Computed values

Ni at the Σ5 (001) twist grain boundary in bcc Mo, 1 solute atom per 0.99 nm²
functional: DFT-r2SCAN
remark: not checked against measurements
solute energy at the fracture surface, left in place after cleavage, relative to substitutional solution in bulk Mo (negative = segregates): -1.27 eV